Calculated properties

Q: What does HSE06 give for a complex of substitutional B and substitutional Mg in cubic diamond (C) (charge +1, spin 1, about C3v symmetry) (remark: such values missed their lab check; not corrected for spin contamination)?
A: The spin-spin contribution to the zero-field splitting D is 2410 MHz and the absolute value of the rhombic ZFS parameter E (spin-spin part) is 0.00 MHz.

Task: estimate the HSE06 result for a complex of Mg on the Si site and Sc on the Si site in 4H-SiC (No. 186) (4H polytype, charge 0, spin 3/2, on the hexagonal site of Si and the quasi-cubic site of Si, about Cs symmetry) (remark: such values missed their lab check; the ground state is unsure; not corrected for spin contamination; values under 150 MHz may be the supercell's; D's sign means little).
Answer: spin-spin contribution to the zero-field splitting D -246 MHz and absolute value of the rhombic ZFS parameter E (spin-spin part) 81 MHz

Task: estimate the DD-PBE0 on HSE06 geometries result for a complex of Ga on the In site and N on the O site in c-In<sub>2</sub>O<sub>3</sub> (charge +3, spin 1, on the In site with 6 O at a mean 2.19 Å, about C1 symmetry) (remark: such values missed their lab check; the ground state is unsure; not corrected for spin contamination).
Answer: spin-spin contribution to the zero-field splitting D 32655 MHz and absolute value of the rhombic ZFS parameter E (spin-spin part) 189 MHz